DFT results

formula  space group  theory  second-order elastic constant C11 [GPa]  second-order elastic constant C12 [GPa]  second-order elastic constant C13 [GPa]  second-order elastic constant C33 [GPa]  second-order elastic constant C44 [GPa]
Al4C2Ge  R3m  PET-MAD-S 1.6 (machine-learned potential)  191.7  70.36  58.56  174.3  -5.75